harmonic transition-state theory on rev-vdW-DF2 gives the reaction W(CH3)6* → W(CH3)5* + CH3* on Si-terminated tetragonal WSi2(112) precovered with 6.4 Cl per nm² (1.24 nm² cell) (remark: this method missed its lab check on clean surfaces' barriers; the layer has a lower arrangement that the search missed; the surface itself rearranges; the layer rearranges into a higher form than its reference, and a lower one may exist; may include a further rebuilding of the surface; any barrier to entering the layer is left out; no saddle, as the path falls straight to the products; may be too fast, as any rise to the separated fragments isn't counted; further bonds break past the saddle) a log10(s_r) at 300 °C, with s_r the reactive sticking coefficient without blocking by the layer of -2.0. harmonic transition-state theory on rev-vdW-DF2 predicts that the reaction Mo((CH3)3CN)2(N(CH3)2)2* → Mo(CH3C(CH2)(CH3)N)((CH3)3CN)(N(CH3)2)2* + H* on Mo(321) precovered with 7.8 O per nm² (1.67 nm² cell) (remark: this method missed its lab check on clean surfaces' barriers; the layer rearranges into a higher form than its reference, and a lower one may exist; may be too fast, as any rise to the separated fragments isn't counted) has a log10(s_r) at 300 °C, with s_r the reactive sticking coefficient without blocking by the layer of 0.0. harmonic transition-state theory on optB88-vdW//rev-vdW-DF2 predicts that the reaction IrCp(CO)2* → IrCp(CO)* + CO* on Ir(211) precovered with 7.7 O per nm² (surface cell area 1.82 nm²) (remark: the same calculation in rev-vdW-DF2 missed its lab check on clean surfaces' barriers; may be too fast, as any rise to the separated fragments isn't counted) has a log10(s_r) at 300 °C, with s_r the reactive sticking coefficient without blocking by the layer of 0.0. harmonic transition-state theory on rev-vdW-DF2 gives the reaction IrF6* → IrF5* + F* on Si-terminated IrSi(011) (axes b < a < c) precovered with 7.6 CH3 per nm² (surface cell area 1.57 nm²) (remark: this method missed its lab check on clean surfaces' barriers; the layer rearranges into a higher form than its reference, and a lower one may exist; any barrier to entering the layer is left out; may be too fast, as any rise to the separated fragments isn't counted) a log10(s_r) at 300 °C, with s_r the reactive sticking coefficient without blocking by the layer of 0.0. harmonic transition-state theory on RPBE//rev-vdW-DF2 gives the reaction CH3CH2I* → CH2CH2I* + H* on Ru(0001) precovered with 1.9 (Cp) per nm² (1.59 nm² cell) (remark: any barrier to entering the layer is left out; the saddle is mainly another motion than the bond's breaking; may be too fast, as any rise to the separated fragments isn't counted; a reactant or product has no intact minimum; further bonds break past the saddle) a log10(s_r) at 300 °C, with s_r the reactive sticking coefficient without blocking by the layer of -4.0. harmonic transition-state theory on RPBE//rev-vdW-DF2 predicts that the decomposition of surface-bound CH3CH2I to surface-bound CH3CHI and H on Rh(111) with 6.0 coadsorbed Cl atoms per nm² (surface cell area 1.01 nm²) (remark: any barrier to entering the layer is left out) has a log10(s_r) at 300 °C, with s_r the reactive sticking coefficient without blocking by the layer of -16.8. harmonic transition-state theory on RPBE//rev-vdW-DF2 gives the reaction Ti(N(CH3)2)2Cl2* → Ti(N(CH3)2)Cl2* + N(CH3)2* on Al-terminated γ-TiAl(110) precovered with 5.8 C2H5 per nm² (surface cell area 1.37 nm²) (remark: the surface itself rearranges; may include the slab's own magnetism; the layer rearranges into a higher form than its reference, and a lower one may exist; may include a further rebuilding of the surface; only an estimate, as no saddle converged; may be too fast, as any rise to the separated fragments isn't counted) a log10(s_r) at 300 °C, with s_r the reactive sticking coefficient without blocking by the layer of -49.5. harmonic transition-state theory on rev-vdW-DF2 predicts that the reaction SiH3CH3* → SiH2CH3* + H* on Si-terminated Mo3Si(110) precovered with 7.4 CH3 per nm² (surface cell area 1.35 nm²) (remark: this method missed its lab check on clean surfaces' barriers; the layer has a lower arrangement that the search missed; the layer rearranges into a higher form than its reference, and a lower one may exist; any barrier to entering the layer is left out) has a log10(s_r) at 300 °C, with s_r the reactive sticking coefficient without blocking by the layer of -3.8. harmonic transition-state theory on optB88-vdW//rev-vdW-DF2 predicts that the transfer of one chlorine atom from NiCl2* to the surface, leaving NiCl*, on NiAl(110) (Al/Ni-terminated, 5.3 preadsorbed C2H5/nm²) (surface cell area 0.94 nm²) (remark: the same calculation in rev-vdW-DF2 missed its lab check on clean surfaces' barriers; the layer has a lower arrangement that the search missed; the saddle has no imaginary mode on a rigid slab; counts from the reactant's rearranged layer; the top may be too high, as its layer is in a higher form than the reactant's) has a log10(s_r) at 300 °C, with s_r the reactive sticking coefficient without blocking by the layer of 0.0.